Task: estimate the DD-PBE0 + transition-state theory with r2SCAN prefactors result for interstitial H in a-InGaZnO4 cooled at a rate of 3 K ps⁻¹ (average over samples) (remark: a learned potential made the glass; the activation energy is too high, to judge by measurements).
Answer: lg(D / cm² s⁻¹) at 100 °C, Fermi level at E_C, with trapping at charge -1 -17.6 and lg(D / cm² s⁻¹) at 200 °C, Fermi level at E_C, with trapping at charge -1 -14.2

Q: What does DD-PBE0 + transition-state theory with r2SCAN prefactors give for interstitial H in amorphous In-Ga-Zn oxide (In:Ga:Zn = 1:2:1) (171-atom sample no. 6) (remark: a learned potential made the glass; the activation energy is too high, to judge by measurements)?
A: The lg(D / cm² s⁻¹) at 200 °C, Fermi level at E_C, with trapping at charge -1 is -11.8.

Task: estimate the HSE06 (relaxed in HSE06) + transition-state theory with r2SCAN prefactors result for interstitial H in amorphous In-Sn-Zn oxide (In:Sn:Zn = 3:1:2) (145-atom sample no. 2) (remark: a learned potential made the glass; the activation energy is too high, to judge by measurements on In-Ga-Zn oxides).
Answer: log10 of the defect diffusivity in cm²/s, charge +1, 100 °C -15.1, log10 of the defect diffusivity in cm²/s, charge +1, 200 °C -12.4, log10 of the defect diffusivity in cm²/s, charge +1, 300 °C -10.6 and log10 of the defect diffusivity in cm²/s, charge +1, 400 °C -9.4

Q: What does HISS + transition-state theory with r2SCAN prefactors give for missing oxygen atom in amorphous In-Ga-Zn oxide with In, Ga and Zn in the atomic ratio 2:1:1 (S2 (171-atom structural model)) (remark: a learned potential made the glass; not checked against measurements; corrected for the glass's own relaxation)?
A: The log10 of the defect diffusivity in cm²/s, charge +2, 100 °C is -17.2, the log10 of the defect diffusivity in cm²/s, charge +2, 200 °C is -13.6, the log10 of the defect diffusivity in cm²/s, charge +2, 300 °C is -11.2 and the log10 of the defect diffusivity in cm²/s, charge +2, 400 °C is -9.6.

Task: estimate the HSE06 + transition-state theory with r2SCAN prefactors result for H interstitial in amorphous In-Ga-Zn-O (In:Ga:Zn = 1:1:2) (S8 (162-atom structural model)) (remark: a learned potential made the glass; the activation energy is too high, to judge by measurements).
Answer: log10 of the defect diffusivity in cm²/s, charge +1, 100 °C -15.5, log10 of the defect diffusivity in cm²/s, charge +1, 200 °C -12.6, log10 of the defect diffusivity in cm²/s, charge +1, 300 °C -10.8 and log10 of the defect diffusivity in cm²/s, charge +1, 400 °C -9.5

Q: What does HISS + transition-state theory with r2SCAN prefactors give for missing oxygen atom in the amorphous In2O3 network (average over samples) (remark: a learned potential made the glass; not checked against measurements; some of HISS's saddles weren't converged)?
A: The lg(D / cm² s⁻¹) at 100 °C, Fermi level at E_C, with trapping at charge 0 is -19.5, the lg(D / cm² s⁻¹) at 200 °C, Fermi level at E_C, with trapping at charge 0 is -15.5, the lg(D / cm² s⁻¹) at 300 °C, Fermi level at E_C, with trapping at charge 0 is -13.0 and the lg(D / cm² s⁻¹) at 400 °C, Fermi level at E_C, with trapping at charge 0 is -11.1.

Task: estimate the HISS + transition-state theory with r2SCAN prefactors result for H interstitial in amorphous In-Ga-Zn-O (In:Ga:Zn = 5:1:3) (S5 (168-atom structural model)) (remark: a learned potential made the glass; the activation energy is too high, to judge by measurements).
Answer: log10 of the defect diffusivity in cm²/s, charge +1, 100 °C -22.5 and log10 of the defect diffusivity in cm²/s, charge +1, 200 °C -17.7